Simulation summary

[PBE] alpha-hafnium metal: min. optical phonon freq. at Γ (imag. as negative) = 81.13 1/cm